Simulation summary

1. Cd6S3SeTe2 (C2/m): DFT (r2SCAN) density of states within about 0.4 eV of the Fermi level 0.153 states/eV per atom
2. Ni2V2CaBaSb4 (C222): PET-OMat-S (machine-learned potential) transverse speed of sound in a polycrystal 1.707 km/s, elastic Debye temperature 198.7 K
3. Zn5Se3STe (Cm), -1% isotropic strain within the (001) plane: DFT (r2SCAN) static dielectric constant 9.6
4. ScAg5 (P-62m): PET-OMAD-S (machine-learned potential) bulk modulus 109 GPa